Formula, Symmetry, Case, Theory, Remark, Result
"Sr2TiO4:Pb (Ruddlesden-Popper structure, 1 Pb in place of Sr per 4 f.u.)", -, "stress-free, space group Cm, the ideal Ruddlesden-Popper cell's axes a ≤ b", r2SCAN+rVV10, "this method missed its lab check; the cell is polar, so this may be a frozen ferroelectric's response", soft TO mode frequency for E ∥ a 142 cm^-1; ω_soft (E ∥ b) 139 cm^-1; wavenumber of the soft transverse optical phonon polarised along c 211 cm^-1; soft-mode share of the a-axis lattice permittivity 0.49; ratio of the soft-mode dielectric strength to the ionic permittivity along b 0.34; ratio of the soft-mode dielectric strength to the ionic permittivity along c 0.21
bare Ru(0001), -, "reaction Ru(dmbd)(CO)3 → Ru(dmbd)(CO)3* (between the inhibitors; Ru(dmbd)(CO)3 = tricarbonyl(2,3-dimethylbutadiene)ruthenium) at a full inhibitor layer of ethanol (bound by EtOH → C2H5O* + ½ H2; 5.7 per nm²), less one molecule per cell,, 1.57 nm² cell", rev-vdW-DF2//r2SCAN+rVV10, "not checked against measurements; the inhibitors move aside, over an unknown barrier; the top may be a constrained point on the way into the layer", ΔETS (vs. separated reactants) 1.45 eV; Ea from the adsorbed state 1.78 eV
wurtzite-structure AlN containing 12.5 at.% gallium and 12.5 at.% lutetium relative to total cations, -, "no applied stress, one SQS realization with cell contents Al36Ga6Lu6N48", r2SCAN+rVV10, this method missed its lab check, "ε∞ (E ⊥ c) 4.68; electronic contribution-only relative permittivity ε∞,33, 3 ∥ c 4.85"
wurtzite Al0.67Sc0.33N(0001) capacitor with short-circuited Pt(111) electrodes, -, "8 cation planes thick, ordered alloy with zigzag chains of the rarer cation, at +1% biaxial strain, fcc Pt strained to fit the film, abrupt single-domain model", TASK on r2SCAN+rVV10 geometries, the same calculation in HSE06 missed its lab check, Schottky barrier for electrons ΦBn (P away from the contact) 2.21 eV; electron SBH at the interface on the head side of the polarization vector 2.43 eV; hole Schottky barrier height with polarization pointing away from the interface 1.50 eV; hole barrier Φh at the interface with positive bound polarization charge 1.28 eV
reaction Mo((CH3)3CN)2(N(CH3)2)(NH)* → Mo((CH3)3CN)2(NH)* + N(CH3)2* on Mo/N-terminated β-Mo2N(001), -, -, harmonic transition-state theory on rev-vdW-DF2, this method missed its lab check on barriers; the program warned about an electronic state, "log10 kf(200 °C) in s⁻¹ 4.5; log10 kf(300 °C) in s⁻¹ 6.0; log10 kf(400 °C) in s⁻¹ 7.1; log10 kb (s⁻¹ per site, unit coverages) at 300 °C 7.9"
clean Al(100) surface after uptake of 9.4 H atoms/nm², -, 1.27 nm² supercell, r2SCAN+rVV10, from a provisional projection, "average back-bond ICOHP to Al before surface modification (bonds that stay intact, surface Al that receives 2 added H) -2.06 eV; ⟨ICOHP⟩ of intact Al–Al backbonds, after modification, surface Al with 2 added H -1.73 eV"
InGaZnO4 in a low-density amorphous state at 5.53 g/cm³, -, "O atom (neighbours Ga at 1.85 Å (which has 4 O), In at 2.07 Å (4 O), In at 2.16 Å (5 O); 2.84 Å from the defect) at an O vacancy (charge +2; the missing O was bonded to 1 In, 1 Ga and 1 Zn; nearest metals Ga at 1.8 Å, Zn at 1.8 Å, In at 2.2 Å, Zn at 2.8 Å and Zn at 3.3 Å), spectral broadening 1 eV, measured ZnO peak used as the energy calibration standard", r2SCAN with half a core hole, such values missed their lab check; a learned potential made the glass, "oxygen K-edge XAS onset (0.25 Mb cross-section threshold) 531.09 eV; O K-edge absorption centroid position in the 528–548 eV window 538.81 eV; E_peak (O K-edge XAS, peak 1 of 4) 533.0 eV; O K-edge XAS peak position (peak 2 of 4) 538.0 eV; photon energy at the 3rd of 4 O K-edge absorption maxima 541.6 eV; X-ray absorption peak energy Ep (O K edge, 4th of 4 peaks) 544.4 eV"
clean (0001) surface of cobalt, -, "surface Co atom (bonded to H and 9 Co, and to S of the adsorbate; 0.2 Å above the adsorbate-free surface's top heavy atom) beside reacted MeSH (split into CH3S (on Co) and H (on Co)), surface concentration Γ = 1.19 nm⁻²", RPBE ΔSCF on r2SCAN+rVV10 geometries, "its lab check passed, but had no case like this; other products may be lower; about the mean of a spin-split line", cobalt 2p3/2 core-electron binding energy shift (ΔCEBE) from the same level in the substrate -0.13 eV
porous organosilicate glass (SiCOH) with a CH3:Si ratio of 2:3 (Si27C18O45H54 model), -, "reaction Si-O + NH3 → Si-NH2 + H-O of one molecule with one Si-O bond, scissile bond 1.63 Å, one site picked for low product energy, Si reaction center bound to 3 O and 1 C, departing O bound to 2 Si at 138° from the scissile bond", PBE0-D3(BJ) on r2SCAN+rVV10 geometries, the same calculation in r2SCAN+rVV10 missed its lab check on reaction energies; the glass is a bond-switching model, energy of the product minus that of the free molecule plus the empty glass 0.10 eV
gas-phase abstraction Co(acac)2 + H → Co(CH3C(O)CHC(CH2)O)(acac) + H2, -, acac: acetylacetonate, ωB97X-D3(BJ), -, "activation entropy at 298 K and 1 bar (from separated reactants, quintet path) -87.2 J/(mol K); zero-point contribution to the activation enthalpy (from separated reactants, quintet path) -6.5 kJ/mol"
bare tungsten(110), -, "reaction [S]* + Ru(EtCp)2 → EtCp* + [S]Ru(EtCp)* (Ru(EtCp)2 = bis(ethylcyclopentadienyl)ruthenium) at a full inhibitor layer of butanethiol (bound by BuSH → C4H9* + S* + ½ H2; 2.7 per nm²), 1.48 nm² periodic slab, gas held at 10 Pa", transition-state theory on rev-vdW-DF2//r2SCAN+rVV10, not checked against measurements; an unconfirmed saddle; with estimated vibrations, base-10 logarithm of the unimolecular rate constant from the adsorbed state in s⁻¹ at 250 °C -14.6
reaction chain-C6* → CCCCC* + C* on Si-terminated tetragonal WSi2(112), -, chain-C6: a chain of bare carbon atoms, r2SCAN+rVV10//rev-vdW-DF2, "the same calculation in rev-vdW-DF2 missed its lab check; the surface itself rearranges; only an estimate, as no saddle converged", energy barrier for the surface reaction from the adsorbed initial state 2.01 eV
bare copper(111), -, "(cyclopentadienyl)tris(dimethylamido)hafnium adsorbed on a full inhibitor layer of methanesulfonic acid (bound by MeSO3H → CH3SO3* + ½ H2; 5.4 per nm²), less one molecule per cell,, 1.48 nm² periodic slab, gas held at 10 Pa", transition-state theory on rev-vdW-DF2//r2SCAN+rVV10, not checked against measurements; the reference layer relaxed to a lower form; with estimated vibrations, "log10 of the equilibrium fractional coverage of the molecular (non-dissociated) precursor state at 250 °C, ignoring its reactions -9.2"
"H atom transfer from adsorbed HCN to the Si-terminated CoSi2(111) surface, leaving CN*", -, -, rev-vdW-DF2, this method missed its lab check, "energy barrier for the surface reaction from the adsorbed initial state 1.19 eV; Ea,app (from the gas-phase reactant) -0.16 eV"
HfO2 (Pca2₁), -, "biaxial strain +2% in the (011) film plane, domain-wall-free switching through Pbcm with oxygen anions penetrating the cation planes", PBEsol, not checked against measurements, polarization reversal barrier 165.7 meV per formula unit; Ps along c (ΔP/2) 70.8 μC/cm2
gaseous PMe2(OSiMe3), -, name: dimethyl(trimethylsiloxy)phosphine, binary-encounter-Bethe (BEB) theory on Hartree-Fock orbitals with an ωB97M-V threshold, not checked against measurements, peak electron-impact total ionization cross section (TICS) 22.1 Å²; electron energy at the peak of the ionisation cross section 74 eV
reaction Al(CH3)3Br* + ScBr2* → Al(CH3)2Br* + Sc(CH3)Br2* on the Al/Sc-terminated Al3Sc(111) surface, -, -, rev-vdW-DF2, "the saddle is only one stage's, and another may be higher; DFT didn't follow the whole path", "stretched Al-C bond length in the TS geometry (bond breaking) 3.05 Å; carbon-scandium distance in the activated complex (bond being formed) 2.31 Å; imaginary frequency of the transition state (magnitude, rigid slab) 68 cm^-1; net Bader charge of the adsorbate at the transition state -0.60 e; ΔE_ZPE‡ for the forward reaction -0.03 eV"
aqueous equilibrium [Ge(OH)5]⁻ + C6H8O7 ⇌ [Ge(C6H5O7)(OH)2(H2O)]⁻ + 2 H2O, -, "ligand, in any protonation state: citrate", ωB97M-V/C-PCM//B3LYP-D4 with no outer waters, "not checked against measurements, and ωB97M-V/SMD's mean absolute error on binding constants is 8.1 log units", decadic logarithm of Keq at 25 °C 13.8
CH3CH(CH3)NHCCH* on Co/Si-terminated CoSi(100), -, -, detailed balance with unit sticking on rev-vdW-DF2, this method missed its lab check on binding energies, log10 of the desorption rate constant in s⁻¹ at 200 °C -10.7; log10 of the desorption rate constant in s⁻¹ at 300 °C -5.6; log10 of the desorption rate constant in s⁻¹ at 400 °C -2.0
hexagonal Ti3SiC2 (titanium silicon carbide), P63/mmc, "ruthenium diffusion by exchange with a vacancy, substituting for Si, as a complex with a vacant Si site", PBEsol on r2SCAN geometries, the same calculation in r2SCAN missed its lab check; a lower path may be missing, activation energy for diffusion with a frozen-in vacancy concentration 0.70 eV
Cl-doped Ir Σ5 (210)[001] symmetric tilt grain boundary (fcc), -, area per solute atom of 0.83 nm², RPBE, the same calculation in r2SCAN missed its lab check, segregation energy at the preferred site with respect to the substitutional position in bulk Ir (negative = exothermic) -1.85 eV
substitutional Re on the Se site in freestanding 2H-WSe2 monolayer, -, -, HSE06, -, stable charge state at midgap Fermi level 0.00 e; q_max (stable charge states) 0.00 e; lowest thermodynamically stable charge state -1 e
gas-phase reaction SeHF → Se + HF, -, -, ωB97M(2)//PBE0-D3(BJ), not checked against measurements, enthalpy of reaction at 298 K 75.2 kJ/mol
ZnF2(110) carrying one additional ZnF2 formula unit, -, "reaction Zn(acac)* + F* + Hacac(g) → Zn(acac)2* + HF(g) at the added Zn atom (originally bonded to 5 F), 1.65 nm² supercell", HSE06-D3(BJ)//r2SCAN+rVV10, not checked against measurements, ΔE of ligand uptake -0.40 eV
the reaction 3 MoO2Br2(g) + 4 H2(g) → Mo(s) + 2 MoOBr3(g) + 4 H2O(g), -, -, optB88-vdW//rev-vdW-DF2, "this method missed its lab check, putting depositions too far uphill", "E_elec(products) − E_elec(reactants) 0.86 eV; Gibbs reaction energy at 200 °C, all gases at 1 bar each 1.70 eV; Gibbs reaction energy at 300 °C, all gases at 1 bar each 1.72 eV; Gibbs reaction energy at 400 °C, all gases at 1 bar each 1.75 eV"
the gas-phase reaction Ga(dmae) → Ga + dmae, -, dmae: 2-dimethylaminoethoxo, PBE0-D3(BJ), -, Ga-O bond length to the leaving ligand in the reactant 1.858 Å; Ga-N bond length to the leaving ligand in the reactant 2.426 Å; total WMBO to the leaving ligand 1.14; Bader charge of the leaving ligand in the reactant -0.65 e; vertical electronic dissociation energy (unrelaxed fragments) 450 kJ/mol
cubic Ag (silver), Fm-3m, "S adatom on the (111) surface, S adsorbed at a mid-terrace hcp site, coordinated to 3 terrace Ag atoms, on unreconstructed stepped (557) with 14.1 Å terraces and close-packed, square-microfacet A steps, one S every 8.6 Å along the step direction", PBEsol, -, height h above the ideal (unrelaxed) terrace 1.73 Å; nearest S–Ag separation 2.42 Å
gas-phase dissociation CH3C≡CH → CH3CC + H, -, parent molecule: propyne, r2SCAN-D4//ωB97X-D3(BJ), not checked against measurements, 0 K bond dissociation energy 5.56 eV
interstitial Cu in amorphous Ta36Si14N50, -, "largest interstitial voids as initial sites, relaxed, arithmetic mean over sites", r2SCAN, a learned potential made the glass, atoms-in-molecules (AIM) charge on Cu at the saddle of the easiest diffusion jump 0.19 e; Bader volume of Cu at the saddle point of the lowest-barrier hop 12.8 Å³; magnetic moment of Cu at the saddle point of the jump with the lowest migration barrier 0.0 μB; first-neighbor distance of Cu at the saddle of the hop with the lowest activation energy 1.97 Å
bixbyite indium(III) oxide, Ia-3, "iron-on-indium substitution (Fe_In), indium site of point symmetry S6, charge-neutral, total spin moment 5 μB per defect, defect density 1e20 cm⁻³", HSE06 (partly with r2SCAN force constants) + T-matrix and Boltzmann transport, the same calculation in r2SCAN missed its lab check; leaves out scattering by the defect's spin or reorientation, κL at 200 K 21.0 W m⁻¹ K⁻¹; κL at 400 K 9.07 W m⁻¹ K⁻¹; κL at 600 K 6.10 W m⁻¹ K⁻¹
amorphous Al2O3 with 7.2 OH/nm², -, "Mo(C6H6)2 adsorbed on a full inhibitor layer of acetylacetone (enol) (bound by Hacac + OH* → C5H7O2* + H2O; 3.6 per nm²), surface cell area 1.11 nm²", r2SCAN+rVV10, not checked against measurements; a structure isn't fully relaxed; one patch of a glass that a learned potential made; the slab has a lower form, molecular adsorption energy (negative if bound) -0.68 eV
amorphous In-Ga-Zn-O (In:Ga:Zn = 2:1:1), -, "Ga atom (neighbours O at 1.84, 1.86 and 1.92 Å; nearest metal In at 3.00 Å; 1.65 Å from the defect) with the most spin in its sphere at an O vacancy (charge +1; the missing O was bonded to 1 In, 1 Ga and 1 Zn; nearest metals Ga at 1.6 Å, In at 2.3 Å, Zn at 2.6 Å, Ga at 3.4 Å and Zn at 3.5 Å)", LAK on r2SCAN geometries, a learned potential made the glass; this form is never the stable one in HSE06, site-projected s spin magnetisation (PAW sphere) 0.099 electrons; atomic p spin population (PAW sphere) 0.111 electrons; d-orbital spin population in the atom's PAW sphere 0.002 electrons